formula & symmetry & system & method & remark & result \\
\hline
gas-phase reaction GeCl3(OiPr) → GeCl3(OH) + propene & - & - & ωB97M(2)//PBE0-D3(BJ) & not checked against measurements & one-step enthalpy of the transition state relative to the reactants at 298 K 225.2 kJ mol⁻¹ \\
indium phosphide & - & substitutional Pb impurity at the In site, net charge +1 e & DFT (PBEsol) & - & Pb–P interatomic distance (4 closest P neighbours) 2.62 Å; Pb–P stretching force constant for the 4 nearest P neighbors 5.4 eV/Å² \\
a-HfO2 with a surface OH coverage of 6.7 per nm² & - & RuO4 adsorbed, 1.19 nm² supercell, gas pressure 10 Pa & transition-state theory on rev-vdW-DF2//r2SCAN+rVV10 & not checked against measurements; a structure isn't fully relaxed; one patch of a glass that a learned potential made & log10(equilibrium coverage) of the molecularly adsorbed species at 250 °C, as a fraction of sites and with reactions neglected -6.3 \\
breaking of the Ga-P bond in a cluster model of GaP, Ga(OH)2(H2O)-PH2, on reaction with OH⁻ in the aqueous phase & - & extra explicit H2O: 2, etchant: 1 mol/L, reaction type: hydrolysis & DLPNO-CCSD(T)/CBS//B3LYP-D4 plus ωB97M-V/SMD solvation & this method missed its lab check; the metal has fewer neighbors than in many solids, so may react far more easily than its film; the metal may hold too few waters; ωB97M-V's barriers on metals are below measured ones & free energy of activation ΔG_act (25 °C, max. rise from reactants or any prior minimum) 100.5 kJ mol⁻¹; per-bond log10 TST rate (rate in s⁻¹) for 1 M etchant at T = 25 °C -4.8 \\
amorphous indium gallium zinc oxide with an atomic ratio of In:Ga:Zn = 2:2:1 & - & O atom (of a hydroxyl; neighbours Ga at 1.86 Å (which has 4 O), Ga at 1.92 Å (6 O); H at 0.996 Å; 1.0 Å from the defect) at interstitial H (charge +1; as a hydroxyl; nearest metals Ga at 2.3 Å, Ga at 2.4 Å, Ga at 2.6 Å, Zn at 2.7 Å and In at 2.7 Å), 1 eV broadening, energies calibrated against the measured ZnO peak & LAK with a full core hole on r2SCAN geometries & not checked against measurements; a learned potential made the glass & O K-edge XAS cross section at the maximum of the sole peak 1.53 Mb \\
bare tungsten(110) versus amorphous SiO2, OH coverage 4.1 nm⁻² & - & initial uptake of methoxo(methyl)bis(methylcyclopentadienyl)hafnium after the inhibitor aniline (100 Pa; a full layer wherever it stays), P_prec = 10 Pa & transition-state theory on optB88-vdW//r2SCAN+rVV10 (no better than guessing on published processes) & r2SCAN+rVV10 missed its lab check on sticking probabilities; first steps on ideal surfaces, not a film's selectivity; one patch of a glass that a learned potential made; the reference surface relaxed to a lower form; the slab has a lower form; this approach missed its lab check on selectivity; uptake on W(110) may be too high & orders of magnitude by which uptake on W(110) is faster than on SiO2 at 150 °C -2.4; orders of magnitude by which uptake on W(110) is faster than on SiO2 at 250 °C -3.5; orders of magnitude by which uptake on W(110) is faster than on SiO2 at 350 °C -4.2 \\
Si(111), with one H on each top Si atom & - & etch step (*Si)GeH3 + HF(g) + H2O(g) → *SiH + GeH3F(g) + H2O(g) (HF breaking the last Ge-Si back bond, with H2O as the proton's relay), 1.15 nm² cell & HSE06-D3(BJ)//r2SCAN+rVV10 & its k-points omit Γ, so the gap may be too wide; the saddle covers only part of the step & calculated band gap of the thin slab at the transition state, including surface states 1.83 eV \\
zinc oxide & - & substitutional Ce impurity at the Zn site, μi = μi(pure element) for every species & r2SCAN with HSE06 band edges & not checked against measurements & ΔHf (EF = E_VBM + Eg/2) -4.77 eV; most stable charge state with the Fermi level at midgap 2 e \\
gaseous W(CO)3 & - & name: tricarbonyltungsten & ωB97M-V//ωB97X-D3(BJ) & - & W 6s weight in the excess-electron MO of the relaxed anion 45 %; W 5d weight in the excess-electron MO of the relaxed anion 11 %; C 2s weight in the excess-electron MO of the relaxed anion 10 %; C 2p weight in the excess-electron MO of the relaxed anion 8 %; excess-electron MO fraction outside the free atoms' occupied AO shells (optimized anion) 24 %; RMS radius of the excess-electron orbital in the relaxed anion 2.0 Å \\
Σ19 [-111](532) symmetric tilt boundary in CsCl-type RhAl & - & - & RPBE & not checked against measurements & grain boundary energy 1.130 J m-2 \\
Na2AuSn3 & P6_3/mmc & geometry optimized at the r²SCAN level & r2SCAN + Boltzmann transport with a constant mean free path & not checked against measurements & orbital magnetoresistance with the field perpendicular to the current (three-axis average, field × mean free path = 100 T nm) 7.3 %; orbital magnetoresistance with the field perpendicular to the current (three-axis average, field × mean free path = 1000 T nm) 150 %; longitudinal Lorentz-force magnetoresistance Δρ/ρ0 (three-axis mean, B × mean free path = 100 T nm) 3.9 %; longitudinal Lorentz-force magnetoresistance Δρ/ρ0 (three-axis mean, B × mean free path = 1000 T nm) 43 % \\
lone silver atom on a free-standing one-layer 1H-MoSe2 membrane with one missing Se atom in the top face & - & - & rev-vdW-DF2 on r2SCAN+rVV10 geometries & the same calculation in r2SCAN+rVV10 missed its lab check & E_sheet + E_free atom − E_sheet+atom at the most stable site 2.36 eV; ETS − E_free atom for penetration through the sheet 2.42 eV; energy at the most stable site relative to an adatom on the pristine sheet -1.66 eV; energy at the top of the pass-through path measured from the adatom state on the pristine monolayer 3.12 eV \\